DFT results

When a surface Hf atom (bonded to 6 O, and to F of the adsorbate; 1.9 Å below the adsorbate-free surface's top heavy atom) beside intact adsorbed CHF3 on HfO2(-111) (monoclinic, hydroxylated, 2.3 terminal OH nm⁻² + 2.3 bridging OH nm⁻²) (coverage 0.76 per nm²) is calculated with HSE06 ΔSCF on r2SCAN+rVV10 geometries (remark: its lab check passed, but had no case like this; its calibration, in a metal, may not carry over; less sure for a transition metal in a compound), the core-level Hf 4f7/2 binding energy (from the vacuum level of the adsorbate-free surface, calibrated to one measured line) is 21.57 eV.